Computed values

formula, symmetry, case, theory, remark, result, lab value
single W adatom on Ga-substituted Cu(100) (Ga in 1/4 of the top layer), -, -, RPBE, "the same calculation in r2SCAN+rVV10 missed its lab check on metal adatoms; the adatom is metastable, as it's lower once it enters or rearranges the surface; functionals disagree on its spin; the added element's arrangement is assumed", adsorption energy referenced to the isolated gas-phase atom (negative if bound) -3.029 eV, -
(110) surface of germanium with every outermost atom terminated by a single hydrogen atom, -, "etch step (*Ge)(*GeH)2GeF + F2(g) → (*GeH)2GeF2 + *GeF (F2 breaking the Ge-Ge back bond), simulation cell of 1.36 nm²", r²SCAN+rVV10, -, "dipole moment change Δμz per cell (z pointing out of the surface, after minus before the step, any volatile product removed) -0.38 e Å", -
the gas-phase dissociation Pt(CO)2(py) → Pt(CO)(py) + CO, -, py: pyridine, PBE0-D3(BJ)//ωB97X-D3(BJ), not checked against measurements, bond dissociation energy at 0 K 0.78 eV, -
C2H5* → CH3CH* + H* step on a θ-CuAl2(101) slab with mixed Al/Cu termination, -, -, harmonic transition-state theory on rev-vdW-DF2, this method missed its lab check on barriers, log10 k_fwd (s⁻¹) at 200 °C 0.5; log10 k_fwd (s⁻¹) at 300 °C 2.6; log10 k_fwd (s⁻¹) at 400 °C 4.1; log10 of the backward rate constant in site⁻¹ s⁻¹ at 300 °C and unit coverages 6.9, -
A-La2O3, -, "pair made of a missing O atom and N at the O position, charge 0, spin 1/2, on the O site with 6 La at a mean 2.73 Å and the O site with 4 La at a mean 2.39 Å, about Cs symmetry, nucleus: La with 6 O at 2.36 to 2.85 Å and 1 N at 2.41 Å, 5.49 Å from the atom with the most spin", r²SCAN on HSE06 geometries, -, site spin magnetisation (Voronoi-cell integration) 0.002 electrons, -
zincblende InP, -, "Cr at the In position, lowest-energy configuration for each charge state", r2SCAN, -, "acceptor level (−/0) above Ev 0.84 eV; shift per unit pressure of the (0/-1) defect level measured from the valence band edge, ET − EV 17 meV/GPa; pressure coefficient of the (0/-1) transition level relative to the conduction band, as depth below the CBM 68 meV/GPa", "InP (F-43m): defect level above the valence band 0.96 eV (for Cr, acceptor, substitutional, PICTS)"
the reaction CH3CH2OH* → CH3CHOH* + H* on Mo(110) precovered with 8.9 Cl per nm², -, 1.12 nm² cell, optB88-vdW//rev-vdW-DF2, "the same calculation in rev-vdW-DF2 missed its lab check on clean surfaces' barriers; the layer rearranges into a higher form than its reference, and a lower one may exist; only an estimate, as no saddle converged; it binds differently on the clean surface", "change in transition-state energy from the clean surface, with both energies relative to the gas 1.33 eV", -
(101) surface of α-cristobalite SiO2 with 4.9 Q³ silanols per nm², -, "reaction Ge-O-H* + Ti(OMe)4 → Ge-O-Ti(OMe)3* + MeOH (next cycle's ligand exchange; following O-H* + GeCl4 → O-GeCl3* + HCl and then O-GeCl3* + H2O → O-GeCl2(OH)* + HCl and then O-GeCl2(OH)* + H2O → O-GeCl(OH)2* + HCl and then O-GeCl(OH)2* + H2O → O-Ge(OH)3* + HCl; the grafted Ge is bonded to one O of the surface), in-plane supercell area of 1.63 nm²", HSE06-D3(BJ)//r²SCAN+rVV10 with a ωB97M-V cluster correction, not checked against measurements, "adsorption energy E_ads of the reactant (negative = exothermic) -1.50 eV; overall reaction energy ΔE (isolated reactants → isolated products) -0.83 eV; energy of the adsorbed products relative to the separated reactants, prior to desorption -1.49 eV; energy cost of releasing the product molecule from the surface into the gas phase 0.66 eV", -
Ni3Al, Pm-3m, "S_i migration, in 1 bar H2S + 1 bar H2, dilute limit assumed, compound phases excluded", r²SCAN+rVV10 + harmonic transition-state theory on rescaled r²SCAN geometries and vibrations, "not checked against measurements; run without spin, though r2SCAN would give the crystal moments", log₁₀ of the permeability Φ (atoms m⁻¹ s⁻¹) at 100 °C -21.7; log₁₀ of the permeability Φ (atoms m⁻¹ s⁻¹) at 400 °C -3.1; log₁₀ of the permeability Φ (atoms m⁻¹ s⁻¹) at 800 °C 5.7, -
HI* dissociation into H* and I* on CH2CHCHCH2-covered Ru(0001) (CH2CHCHCH2 coverage 2.0 nm⁻²), -, in-plane cell area 1.02 nm², rev-vdW-DF2, this method missed its lab check on clean surfaces' barriers; any barrier to entering the layer is left out, "apparent activation barrier, referenced to the gas-phase reactant -0.58 eV", -
"HF2⁻-mediated Ge–O cleavage of Ge(OH)3-OSiH3, a cluster model of oxidized SiGe, in aqueous solution", -, "no additional explicit H2O molecules, 1 mol/L etchant, associative route", B3LYP-D4/C-PCM, this method missed its lab check; with so few waters the barrier may be far off, rise in G at 25 °C evaluated between the same two points as the ωB97M-V barrier 25.3 kJ mol⁻¹, -
Pt, Fm-3m, "ledge along [011] on the (100)-oriented surface, no reconstruction, monolayer-high", PBEsol, the same calculation in r2SCAN+rVV10 missed its lab check; not converged with the slab's thickness or the k-mesh, step formation energy β per unit length extrapolated to infinite terrace width from 4.2–15.2 Å wide terraces 8.0 meV/Å, -
amorphous In-Zn mixed oxide with a molar In-to-Zn ratio of 2:1, -, "Zn atom (bonded to 5 O at 1.96 to 2.33 Å), no defects, quench #8", r²SCAN with semicore states, such values missed their lab check; a learned potential made the glass, nuclear quadrupole coupling constant C_Q of ⁶⁷Zn -22.3 MHz, -
clean As-terminated Si(001)-(2×1), -, "neutral In atom on Si's site, A = 2.36 nm² per surface cell", r²SCAN+rVV10, this method missed its lab check, "E_seg(9→2), negative = favourable -0.88 eV; E(layer 3, between dimer rows) − E(layer 9) -0.56 eV; E(layer 4, between dimer rows) − E(layer 9) -0.33 eV; ΔE_seg (L9 → L4, sub-dimer-row site), <0 favourable 0.28 eV; sixth-layer segregation energy, referenced to the ninth layer, negative if favourable -0.04 eV", -
bare Al(111), -, "one impact of a neutral 25 eV Ar atom, incident along the normal, aimed at a point 0.1 Å from the highest Al atom, on a line that passes 0.10 Å from Al at the top and 1.54 Å from Al 2.5 Å below the top, slab at 0 K, at the moment of the greatest force on the projectile", RPBE on r²SCAN geometries, "not checked against measurements; one trajectory, not a mean", "relative potential energy (reference: substrate at rest, projectile far from the surface) 11.99 eV", -
"SiH3N(CH3)2(ads) → N(CH3)2(ads) + SiH3(ads) on Mo3Si(110) (Si termination, O precoverage 16.3 nm⁻²)", -, in-plane cell area 1.35 nm², harmonic transition-state theory on r²SCAN+rVV10//rev-vdW-DF2, "the same calculation in rev-vdW-DF2 missed its lab check on clean surfaces' barriers; the surface itself rearranges; the layer rearranges into a lower form than its reference; it may split as it lands; the barrier may be too high, as the path starts above the reactants' lowest state; counts from the reactant's rearranged layer; the top may be too high, as its layer is in a higher form than the reactant's; the search may have missed a lower arrangement of the layer; may include a further rebuilding of the surface; may be too fast, as any rise to the separated fragments isn't counted", log10 k_fwd (s⁻¹) at 200 °C -13.4; log10 k_fwd (s⁻¹) at 300 °C -8.9; log10 k_fwd (s⁻¹) at 400 °C -5.6, -